Calculated properties

Formula, System, Theory, Remark, Result
HCOOH* dissociation to HCOO* + H* at the (111) surface of nickel, -, harmonic transition-state theory on optB88-vdW//rev-vdW-DF2, the same calculation in rev-vdW-DF2 missed its lab check on barriers, "log10(kf/s⁻¹) at 200 °C 10.8; log10(kf/s⁻¹) at 300 °C 11.2; log10(kf/s⁻¹) at 400 °C 11.5; lg(k_rev/s⁻¹) at 300 °C, site-normalised, unit coverages 4.8; log10 of the reaction probability per gas-surface collision at 300 °C -0.1"
"breakdown of surface-bound SiH3SiH2 to adsorbed SiH3 and SiH2 fragments on (010)-oriented ScSi (Sc/Si surface termination, unit cell edges c < a < b)", -, harmonic transition-state theory on optB88-vdW//rev-vdW-DF2, the same calculation in rev-vdW-DF2 missed its lab check on barriers, log10(kf/s⁻¹) at 200 °C 4.6; log10(kf/s⁻¹) at 300 °C 6.0; log10(kf/s⁻¹) at 400 °C 6.9
conversion of adsorbed C2H2 and adsorbed oxygen into adsorbed CHC and adsorbed OH on Mo(111), -, harmonic transition-state theory on rev-vdW-DF2, this method missed its lab check on barriers, "log₁₀(k1/s⁻¹), forward step, per site with θ = 1 for each adsorbed reactant, T = 200 °C 1.0; log₁₀(k1/s⁻¹), forward step, per site with θ = 1 for each adsorbed reactant, T = 300 °C 3.1; log₁₀(k1/s⁻¹), forward step, per site with θ = 1 for each adsorbed reactant, T = 400 °C 4.6; lg(k_rev/s⁻¹) at 300 °C, site-normalised, unit coverages 5.4"
"Ru(0001)-mediated conversion of Ru(cyclo[CCHCHCHCHCH])(1,3-CHD)* to Ru(1,3-CHD)* and cyclo[CCHCHCHCHCH]*", "chd: 1,3-cyclohexadiene", harmonic transition-state theory on r2SCAN+rVV10//rev-vdW-DF2, the same calculation in rev-vdW-DF2 missed its lab check on barriers, "log10(kf/s⁻¹) at 200 °C 7.9; log10(kf/s⁻¹) at 300 °C 8.8; log10(kf/s⁻¹) at 400 °C 9.5; lg(k_rev/s⁻¹) at 300 °C, site-normalised, unit coverages 9.4"
"cleavage of the Al–CH3CH(CH2)CH3 bond in adsorbed Al(CH3CH(CH2)CH3)I2, yielding AlI2* + CH3CH(CH2)CH3*, on Al/Sc-terminated Al3Sc(111)", -, harmonic transition-state theory on optB88-vdW//rev-vdW-DF2, the same calculation in rev-vdW-DF2 missed its lab check on barriers, "log10(kf/s⁻¹) at 200 °C 0.4; log10(kf/s⁻¹) at 300 °C 2.5; log10(kf/s⁻¹) at 400 °C 4.0; lg(k_rev/s⁻¹) at 300 °C, site-normalised, unit coverages 7.3; log10 of the reaction probability per gas-surface collision at 300 °C 0.0"
TaH2_ads → TaH_ads + H_ads on silicon-terminated TaSi2(10-12), -, harmonic transition-state theory on RPBE//rev-vdW-DF2, the surface itself rearranges, "log10(kf/s⁻¹) at 200 °C 8.1; log10(kf/s⁻¹) at 300 °C 9.1; log10(kf/s⁻¹) at 400 °C 9.7; lg(k_rev/s⁻¹) at 300 °C, site-normalised, unit coverages 10.7"
dissociation of Al(CH3CH(CH2)CH3)(Me-amd)* into Al(Me-amd)* and CH3CH(CH2)CH3* on Al/Ni-terminated NiAl(110), "Me-amd: N,N'-dimethylacetamidinate", harmonic transition-state theory on optB88-vdW//rev-vdW-DF2, the same calculation in rev-vdW-DF2 missed its lab check on barriers, "log10(kf/s⁻¹) at 200 °C 4.2; log10(kf/s⁻¹) at 300 °C 5.8; log10(kf/s⁻¹) at 400 °C 7.0; lg(k_rev/s⁻¹) at 300 °C, site-normalised, unit coverages 11.0"
MoI4* + SiCl3* → MoI3* + SiCl3I* on tetragonal MoSi2(112) (Si termination), -, harmonic transition-state theory on r2SCAN+rVV10//rev-vdW-DF2, "the same calculation in rev-vdW-DF2 missed its lab check on barriers; the surface itself rearranges; only an estimate, as no saddle converged", "log₁₀(k1/s⁻¹), forward step, per site with θ = 1 for each adsorbed reactant, T = 200 °C -0.3; log₁₀(k1/s⁻¹), forward step, per site with θ = 1 for each adsorbed reactant, T = 300 °C 2.0; log₁₀(k1/s⁻¹), forward step, per site with θ = 1 for each adsorbed reactant, T = 400 °C 3.5; lg(k_rev/s⁻¹) at 300 °C, site-normalised, unit coverages 0.0"
reaction Si2H6* → 2 SiH3* on Si-terminated C49-TiSi2(021) (axes a < c < b), -, harmonic transition-state theory on RPBE//rev-vdW-DF2, "the path may rise further; only an estimate, as no saddle converged; further bonds break past the saddle; the reactant is unbound in this method, so this means little", log10(kf/s⁻¹) at 200 °C 10.6; log10(kf/s⁻¹) at 300 °C 10.9; log10(kf/s⁻¹) at 400 °C 11.1
the reaction CH2C* + O* → CHC* + OH* on Rh(211), -, harmonic transition-state theory on optB88-vdW//rev-vdW-DF2, the same calculation in rev-vdW-DF2 missed its lab check on barriers, "log₁₀(k1/s⁻¹), forward step, per site with θ = 1 for each adsorbed reactant, T = 200 °C 1.2; log₁₀(k1/s⁻¹), forward step, per site with θ = 1 for each adsorbed reactant, T = 300 °C 3.2; log₁₀(k1/s⁻¹), forward step, per site with θ = 1 for each adsorbed reactant, T = 400 °C 4.6; lg(k_rev/s⁻¹) at 300 °C, site-normalised, unit coverages -1.7"
"surface reaction SiH2Cl2_ads → SiHCl2_ads + H_ads on CoSi(100), Co/Si termination", -, harmonic transition-state theory on r2SCAN+rVV10//rev-vdW-DF2, the same calculation in rev-vdW-DF2 missed its lab check on barriers; it probably has a faster way to split; the slab's lower magnetic state isn't used, "log10(kf/s⁻¹) at 200 °C 10.2; log10(kf/s⁻¹) at 300 °C 10.8; log10(kf/s⁻¹) at 400 °C 11.2; lg(k_rev/s⁻¹) at 300 °C, site-normalised, unit coverages 9.2; log10 of the reaction probability per gas-surface collision at 300 °C 0.0"
"elementary step *SiI2OC(CH3)(CHC(CH3)(O)) → *acac + *SiI2 over PtSi(011) (Si-terminated, cell with b < a < c)", acac: acetylacetonate, harmonic transition-state theory on RPBE//rev-vdW-DF2, a much lower path may exist, "log10(kf/s⁻¹) at 200 °C -0.9; log10(kf/s⁻¹) at 300 °C 1.7; log10(kf/s⁻¹) at 400 °C 3.6; lg(k_rev/s⁻¹) at 300 °C, site-normalised, unit coverages 3.6"